Calculated properties

* acetic acid adsorbed on fluorinated monoclinic HfO2(001), with 7.6 bridging F per nm², coverage 0.95 per nm², intact: r²SCAN+rVV10 (remark: one of several forms of this termination; the surface is metastable, as it has a lower form) shortest O-Hf bond length between adsorbate and surface 2.17 Å, shortest hydrogen bond (O-H···O), adsorbate H to acceptor 1.45 Å, maximum change in O–H bond length upon adsorption 0.082 Å, maximum change in C–O bond length upon adsorption -0.069 Å, largest change in C-C bond length on adsorption -0.010 Å